{"formula": "monoclinic ZrO2", "sg": "P21/c", "case": "Fe on Zr's site, charge +2, spin 3, about C1 symmetry, nucleus: Zr with 7 O at 2.04 to 2.28 Å, 3.13 Å from the atom with the most spin", "xc": "HSE06", "remark": "not checked against measurements", "quadrupole coupling eQVzz/h of ⁹¹Zr [MHz]": -22.2, "field-gradient asymmetry η": 0.31}
{"formula": "ordered Hf0.5Zr0.5O2", "sg": "Pc, monoclinic", "case": "Ti-on-Hf substitution (TiHf), polar orthorhombic phase, Hf and Zr in alternate (001) planes, charge +2, spin 1, about C1 symmetry, nucleus: Zr with 7 O at 2.10 to 2.23 Å, 2.19 Å from the atom with the most spin", "xc": "r²SCAN on HSE06 geometries", "remark": "not checked against measurements; a lower, rearranged state exists; the sign means little, as η is near 1", "quadrupole coupling eQVzz/h of ⁹¹Zr [MHz]": 16.8}